When a 2D slab of Bi2MnTe4 (2L, parallel orientation, Te eclipsing Te) is calculated with PBE+rVV10L+U, the electron affinity (EA) is 4.03 eV.
When a 2D slab of BiSnSbTe4 (bilayer, one layer rotated by 180°, Te directly above Sb) is calculated with GGA-PBEsol, the electron affinity (EA) is 4.41 eV.
We ran r2SCAN+D3(BJ) on a sheet of InGaSeTe (two layers, parallel, Se over Te) (remark: doubtful) and found that its electron affinity (EA) is 4.42 eV.
When a sheet of NiClBr (two layers, turned 180°, Cl over Ni) is calculated with HSE (remark: doubtful), the electron affinity (EA) is 3.75 eV.
When a sheet of Bi2S3 (two layers, parallel, S over S) is calculated with PBE+D3, the electron affinity (EA) is 5.45 eV.
When a 2D slab of platinum disulphide is calculated with GGA-PBE, the electron affinity (EA) is 4.54 eV.
When a 2D slab of platinum(IV) selenide (2L, parallel orientation, Se eclipsing Se) is calculated with HSE, the electron affinity (EA) is 4.41 eV.
We ran SCAN on a 2D slab of tungsten(IV) telluride (bilayer, 180° twist, Te above a hollow site) and found that its electron affinity (EA) is 3.61 eV.
We ran PBE+D3(BJ) on a 2D slab of PtSSe (2L, parallel orientation, Se eclipsing Se) (remark: doubtful) and found that its electron affinity (EA) is 5.32 eV.
We ran PBE+D3(BJ) on a 2D slab of GaInTe2 (bilayer, one layer rotated by 180°, Te directly above In) (remark: doubtful) and found that its electron affinity (EA) is 4.25 eV.
We ran HSEsol on a 2D slab of stannic sulfide (2L, parallel orientation, S eclipsing S) and found that its electron affinity (EA) is 5.13 eV.
We ran PBE+D3 on a 2D slab of Sb2SeTe2 (bilayer, one layer rotated by 180°, Te directly above Sb) (remark: doubtful) and found that its electron affinity (EA) is 4.88 eV.